DFT-PBEsol predicts that TaNO in C2/m ([010] axis strained uniaxially by -0.5%) has a maximum first-shell bond length around tantalum of 2.323 Å and a mean transverse normal strain of 0.150 %.

DFT-r2SCAN gives TaRuSi in Ima2 (-1% equibiaxial strain in (001)) a maximum first-shell bond length around tantalum of 2.839 Å and an out-of-plane strain normal to (001) of 0.956 %.

DFT (LDA) gives TiTaSi₄ in P2₁/m (-1% equibiaxial strain in (001)) a maximum first-shell bond length around tantalum of 2.812 Å and an out-of-plane strain normal to (001) of 0.771 %.

DFT-PBEsol gives TaNb₃P₄ in C2 ([100] axis strained uniaxially by -1.5%) a maximum first-shell bond length around tantalum of 2.527 Å and a mean transverse normal strain of 0.394 %.